Calculated properties

* a free-standing (-111) film of 6 cation layers cut from monoclinic (P21/c) ZrO2, bare, doped with 2 Ga for Zr and 1 O vacancy per 44 Å² cell, dopants in the second cation layer: r²SCAN on r²SCAN+rVV10 geometries (remark: the same calculation in r2SCAN+rVV10 missed its lab check) segregation energy of gallium relative to the middle of the film, negative if favourable -0.255 eV per Ga
* unsupported (001) nanosheet comprising 6 cationic layers of m-Hf0.5Zr0.5O2 (P21/c), layer-ordered Hf/Zr, (2×1) surface cell, no adsorbates, 2 Ga on Hf sites with 1 O vacancy per 53 Å² cell, dopants in the first cation layer on the face with the lower pre-doping vacuum level: PBEsol on r²SCAN+rVV10 geometries (remark: the same calculation in r2SCAN+rVV10 missed its lab check; the doped film is only metastable with the dopants in the middle) segregation energy of gallium relative to the middle of the film, negative if favourable -0.996 eV per Ga